Computed values

1. cluster of 6 Ta atoms on the clean β-Si3N4(0001) surface, minimum-energy configuration found, non-reacted with the surface: HSE06+D3(BJ)//r²SCAN+rVV10 (remark: the same calculation in r2SCAN+rVV10 missed its lab check; rests on an intact structure that is metastable against reacting with the surface; the surface is metastable, as it has a lower form; the flat form isn't level) binding energy per atom against free atoms (positive if bound) 7.29 eV, energy to split into adsorbed clusters of 4 and 2 atoms -2.46 eV
2. Ni_4 on single-layer MoTe2, minimum-energy configuration found, non-reacted with the surface: rev-vdW-DF2 (remark: the same calculation in r2SCAN+rVV10 missed its lab check; an atom lies within the surface; rests on an intact structure that is metastable against reacting with the surface; the program warned about an electronic state; the flat form isn't level) binding energy per atom against free atoms (positive if bound) 3.85 eV